When InAl7N8 [P3m1] is calculated with GGA-PBE (remark: doubtful: it includes the strain energy of another functional's geometry), the formation energy from the elements is -1.11 eV atom⁻¹. We ran rev-vdW-DF2 on orthorhombic O3 Sn2 Zn1 [Cmme] and found that its formation energy from the elements is -1.33 eV atom⁻¹.